{"formula": "a-InGaZnO4 (low density, 4.75 g/cc)", "case": "O atom (bonded to 2 In and 1 Ga; 3.86 Å from the defect) at an O vacancy (charge +2; the missing O was bonded to 2 In and 1 Ga; nearest metals Ga at 2.1 Å, In at 2.3 Å, In at 3.2 Å, In at 3.2 Å and Zn at 4.0 Å)", "xc": "r²SCAN", "remark": "not checked against measurements; a learned potential made the glass; includes a lasting rearrangement of the glass; without the cell's charged background, about 0.2 eV higher per unit of positive charge; with the core hole its sign may differ", "O 1s binding energy shift without final-state effects, relative to the O average in the defect-free film [eV]": -0.23, "defect-induced initial-state shift in the O 1s binding energy of the same atom [eV]": 0.03}
{"formula": "monoclinic HfO2", "sg": "P21/c", "case": "S-on-O substitution next to an O monovacancy, most favourable atomic arrangement for each defect charge", "xc": "r²SCAN", "remark": "not checked against measurements", "relaxation volume for q = +2, E_F at the VBM [Å^3]": 8.6, "relaxation volume ΔV_rel of the +2 charge state, Fermi energy at the conduction band edge [Å^3]": 10.3, "change in formation energy per unit tensile biaxial strain in the (001) plane for charge state +2 with the Fermi level at the valence band maximum [meV/%]": -158, "slope of defect formation energy vs. tensile strain, uniaxial stress along [100], charge +2, Fermi level at the valence band edge [meV/%]": -58}
{"formula": "dissociation of adsorbed AlH(CH3)2 into adsorbed AlH(CH3) and CH3 on the Al/Rh-terminated RhAl(110) surface bearing 3.0 PF3 per nm²", "case": "1.01 nm² surface supercell", "xc": "harmonic transition-state theory on optB88-vdW//rev-vdW-DF2", "remark": "the same calculation in rev-vdW-DF2 missed its lab check on clean surfaces' barriers; a bond is so stretched that an adsorbate may be little more than its pieces; the layer rearranges into a higher form than its reference, and a lower one may exist", "lg(k_rev/s⁻¹) at 300 °C, site-normalised, unit coverages": 6.5}
{"formula": "SiCl4* on N(CH3)2-precovered Si-terminated t-WSi2(112) (4.0 N(CH3)2 per nm²)", "case": "1.24 nm² surface supercell", "xc": "rev-vdW-DF2", "Cl–Si bond distance in the adsorbate [angstrom]": 2.04}
{"formula": "third transition state in the aqueous cleavage of the Ge-Ge bond of Ge(GeH3)(OH)F-GeH3 (a cluster model of germanium) by OH⁻", "case": "3 further explicit waters, etchant at 1 mol/L, associative path; at this point: H transfer", "xc": "ωB97M-V/SMD//B3LYP-D4", "IAO charge on the central Ge atom [e]": 1.36, "IAO charge q(Ge) of the leaving atom [e]": -0.09}
{"formula": "NiAl", "sg": "Pm-3m", "case": "under uniaxial tension along [210], all other stress components relaxed", "xc": "r²SCAN", "ε_trans (⊥ load, ⊥ [001]) at ε_axial = +15% [%]": -3.5, "ε_trans (⊥ load, ⊥ [001]) at ε_axial = +17.5% [%]": -4.1, "ε_trans (⊥ load, ⊥ [001]) at ε_axial = +20% [%]": -4.8, "ε_trans (⊥ load, ⊥ [001]) at ε_axial = +22.5% [%]": -5.4, "ε_trans (⊥ load, ⊥ [001]) at ε_axial = +25% [%]": -6.0, "ε_trans (⊥ load, ⊥ [001]) at ε_axial = +27.5% [%]": -6.6}
{"formula": "amorphous In-Ga-Zn-O (In:Ga:Zn = 3:2:1)", "case": "In atom (bonded to 5 O; 3.97 Å from the defect) at interstitial H (charge -1; as a hydroxyl; nearest metals Ga at 2.4 Å, In at 2.8 Å, In at 3.0 Å, In at 3.2 Å and Ga at 3.2 Å)", "xc": "HSE06 on r2SCAN geometries", "remark": "such values missed their lab check, which had only other elements; a learned potential made the glass; it may ionize in a larger cell; metals trap two of the electrons, and in HSE06 such forms are almost never as stable as charge +1; includes a lasting rearrangement of the glass", "indium-115 quadrupolar coupling C_Q [MHz]": 232}
{"formula": "hydroxylated wurtzite ZnO(0001), with 5.6 bridging OH per nm²", "case": "surface Zn atom (bonded to 3 O, and to O of the adsorbate; 1.2 Å below the adsorbate-free surface's top heavy atom) beside the adsorbed product of the step O-Sn(OMe)3* + H2O → O-Sn(OH)(OMe)2* + MeOH (earlier: Sn(OMe)4 monomer binds at O-H and loses OMe as MeOH), coverage 0.92 per nm²", "xc": "r2SCAN+rVV10", "remark": "the slab has an unscreened polarization field; the product may have lower forms", "shortest Zn–O bond length [angstrom]": 1.97, "largest bonded Zn–O distance [angstrom]": 2.02, "surface–adsorbate Zn–O bond length [angstrom]": 2.01}
{"formula": "dimer-reconstructed Si(100)-(2×1) surface with each dimer atom capped by one Cl", "case": "etch step Cl(g) → Cl (on its neighbour Si), with none of the surface's bonds parted (the first reaction of Cl• near the Si-Si back bond of (*O)(*Si)(*SiCl)SiCl; O inserted in one of its back bonds), surface unit cell of 1.18 nm²", "xc": "r2SCAN+rVV10", "remark": "this method missed its lab check on barriers; another bond may react more easily; its electronic state is in doubt; semilocal DFT tends to lower or remove radicals' barriers; the etchant has already bound at the start; the path was followed in a higher electronic state; the saddle may be that of another motion", "activation barrier from the start of the path [eV]": 0.21}
{"formula": "Zr in place of one Al atom 5.4 Å below the Al-terminated Al3Ti(110) surface", "xc": "r2SCAN+rVV10 on rescaled rev-vdW-DF2 geometries", "remark": "the same calculation in rev-vdW-DF2 missed its lab check on pure metals", "Zr-for-Al substitution energy vs. solid zirconium and aluminum [eV]": 1.36}
{"formula": "α-quartz SiO2(10-10) with 7.6 vicinal silanols per 100 Å²", "case": "etch step (*O)3SiF + HF(g) → (*O)2SiF2 + *OH (HF breaking the Si-O back bond), 1.31 nm² supercell", "xc": "r2SCAN+rVV10", "remark": "this method missed its lab check on barriers; a lower path may exist", "E_a (from the adsorbed state) [eV]": 1.78, "E(TS) − E(separated reactants) [eV]": 1.02, "ΔE‡_rev [eV]": 1.49}
{"formula": "H interstitial in amorphous In-Ga-Zn-O (In:Ga:Zn = 1:4:1)", "case": "model 8 (174 atoms/cell), Fermi level at E_C, reservoir ½H2", "xc": "HISS", "remark": "a learned potential made the glass; not checked against measurements", "formation energy of the charge -1 defect at its most stable site, with only hydrides counted in the -1 state [eV]": -0.12}
{"formula": "the reaction Ta((CH3)3CN)(N(CH3)2)2(NH3)* → Ta((CH3)3CN)(N(CH3)2)2(NH2)* + H* on N-terminated ε-TaN(10-11)", "xc": "rev-vdW-DF2", "remark": "this method puts whole depositions too far uphill", "Δ_rE for separately adsorbed species [eV]": -1.48}
{"formula": "Cl-doped InP (F-43m, 6.1×10²⁰ cm⁻³, 3.12% of P sites substituted)", "case": "periodic array of neutral dopants, at the undoped r2SCAN+rVV10 lattice, site symmetry m", "xc": "r²SCAN", "remark": "not checked against measurements; the host is distorted throughout the cell", "average distance from Cl to its nearest neighbors [angstrom]": 2.846, "d_min(Cl–NN) [angstrom]": 2.571, "longest Cl nearest-neighbor bond length [angstrom]": 3.148, "distance of Cl from the ideal lattice position [angstrom]": 1.11, "mean NN distance d_NN of the replaced atom (undoped host) [angstrom]": 2.549, "mean stress-free linear lattice strain [%]": 0.067}
{"formula": "HfF4(100)", "case": "ligand transfer F* + AlH(CH3)2 → H* + AlF(CH3)2, which hands H to a top Hf atom (originally bonded to 6 F), 1.52 nm² cell", "xc": "transition-state theory on HSE06-D3(BJ)//r2SCAN+rVV10", "remark": "r2SCAN+rVV10 missed its lab check on barriers; a higher saddle may lie on the way; a lower path may exist; the products lie above the transition state", "log10 of the rate constant (s⁻¹) from the adsorbed state at 150 °C": 5.4, "log10 of the rate constant (s⁻¹) from the adsorbed state at 250 °C": 6.7, "log10 of the rate constant (s⁻¹) from the adsorbed state at 350 °C": 7.6}
{"formula": "clean GaN(10-10) surface with an adsorbed Co_3 cluster", "case": "best structure from the search, no reaction with the substrate", "xc": "r2SCAN+rVV10", "remark": "this method missed its lab check; the intact adatom is only metastable; a much lower form may have been missed", "binding energy per atom relative to isolated adatoms (positive = bound) [eV]": 0.56, "energy to remove one atom from the cluster as an isolated adatom [eV]": 0.80}
{"formula": "Ge_Ga near the a-Al2O3/a-InGa3Zn2O8 interface", "case": "0.6 Å into the amorphous InGa3Zn2O8 from interface 1, at a site bonded to 4 O, Fermi level at the VBM of amorphous InGa3Zn2O8, against Ge and α-Ga", "xc": "HSE06", "remark": "one site in one model; a hybrid's energy for a metal is a doubtful reference; not checked against measurements", "defect formation energy in charge state +1 [eV]": -1.92, "defect formation energy in charge state 0 [eV]": 2.24, "defect formation energy in charge state -1 [eV]": 5.11}
{"formula": "amorphous In-Ga-O with In:Ga = 1:2", "case": "O atom (bonded to 1 In and 3 Ga; 3.11 Å from the defect) at an O vacancy holding two H (charge +2; as one H on metal and a hydroxyl; the missing O was bonded to 3 Ga; nearest metals Ga at 1.8 Å, Ga at 2.3 Å, Ga at 2.7 Å, Ga at 3.0 Å and Ga at 3.0 Å)", "xc": "r²SCAN", "remark": "not checked against measurements; a learned potential made the glass; without the cell's charged background, about 0.2 eV higher per unit of positive charge; with the core hole its sign may differ", "O 1s binding energy shift without final-state effects, relative to the O average in the defect-free film [eV]": 0.51, "defect-induced initial-state shift in the O 1s binding energy of the same atom [eV]": -0.22}
{"formula": "Ga(OH)2(H2O)-PH2 + H2O2 reaction in water (Ga–P bond oxidation, cluster model of GaP)", "case": "with 4 extra water molecules treated explicitly, 1 mol L⁻¹ etchant, oxidation via a multistep mechanism", "xc": "PBE0-D3(BJ)/SMD//B3LYP-D4", "remark": "this method missed its lab check; the change with temperature is unreliable; the metal has fewer neighbors than in many solids, so may react far more easily than its film; the metal may hold too few waters; ωB97M-V's barriers on metals are below measured ones", "log10 of the reaction rate per bond in 1/s from the Eyring equation at 80 °C with 1 M etchant": -1.1}
{"formula": "reaction of PtCl2(CO)2 with SiHCl3 to form Pt(SiCl3)Cl(CO)2 and HCl in the gas phase", "xc": "PBE0-D3(BJ)//ωB97X-D3(BJ)", "remark": "not checked against measurements; a lower saddle may exist", "298 K enthalpy of the transition structure for elementary step 1 of 2 on the singlet PES relative to infinitely separated reactants [kJ mol⁻¹]": 114.8}
{"formula": "Ti3SiC2", "sg": "P63/mmc", "case": "Sc diffusing by the vacancy mechanism, substitutional on the Si site, paired with V_Si", "xc": "r²SCAN", "remark": "not checked against measurements", "solute–vacancy binding enthalpy at 0 K (positive when the pair is bound) [eV]": -0.08}
{"formula": "aqueous cleavage of the Si-O bond of Si-OH at a corner of the cage Si4O6, whose other corners bear H (a cluster model of SiO2) by water (helped by H3PO4)", "case": "1 M etchant, 3 more waters treated explicitly, associative channel", "xc": "r2SCAN-D4/SMD//B3LYP-D4", "remark": "this method missed its lab check; the change with temperature is unreliable; a structure keeps a stray imaginary mode", "log10 of the reaction rate per bond in 1/s from the Eyring equation at 80 °C with 1 M etchant": 4.0, "log10 of the reaction rate per bond in 1/s from the Eyring equation at 160 °C with 1 M etchant": 3.7}
{"formula": "amorphous In-Zn-O with In:Zn = 2:1", "case": "O atom (bonded to 3 In and 1 Zn; 2.47 Å from the defect) at an O vacancy with one H 3.3 Å away (charge -1; as H on metal; the missing O was bonded to 3 In and 1 Zn; the metals nearest to the vacant site are In at 1.8 Å, In at 1.9 Å, In at 2.0 Å, In at 3.4 Å and In at 3.5 Å)", "xc": "r²SCAN", "remark": "such values missed their lab check; a learned potential made the glass; metals trap two of the electrons, and in HSE06 such forms are almost never as stable as charge +1", "¹⁷O C_Q [MHz]": 3.50, "asymmetry parameter of the nuclear quadrupole interaction": 0.77}
{"formula": "F⁻-induced Si–N bond scission in SiF3-N(SiH3)2 (a cluster representing silicon nitride) in water", "case": "1 M etchant, no further explicit water, associative path", "xc": "LC-ωPBE-D3(BJ)/SMD//B3LYP-D4", "remark": "this method missed its lab check; the change with temperature is unreliable; rough, as its top isn't a saddle; with so few waters the barrier may be far off; ωB97M-V's Si-N barriers are far below those from measured etch rates", "log10 of the reaction rate per bond in 1/s from the Eyring equation at 80 °C with 1 M etchant": -13.3}